the Sc<sub>2</sub>ZnTe(010) surface [Cmcm, no. 63] was studied in DFT-r2SCAN, where its surface energy γ equals 0.13 J/m2.